Computed values

- gas-phase reaction Ir(acac)(cod) → Ir(CH3)(cod) + CH3C(O)CHCO, acac: acetylacetonate, cod: 1,5-cyclooctadiene: PBE0-D3(BJ) (remark: not checked against measurements) reaction enthalpy at 298 K 316.5 kJ/mol, reaction entropy at 298 K and 1 bar 226 J/(mol K)
- the gas-phase reaction InCl2(NEtMe) → InHCl2 + MeN=CHMe: PBE0-D3(BJ) (remark: not checked against measurements) reaction enthalpy at 298 K 82.2 kJ/mol, reaction entropy at 298 K and 1 bar 168 J/(mol K)